Computed values

With DFT (LDA), we obtain for ordered Fe2Sb0.5As0.5 (Imma) (remark: doubtful: it includes the strain energy of another functional's geometry) an energy of mixing from Fe2As and Fe2Sb in the P4/nmm structure of 42.46 meV/atom.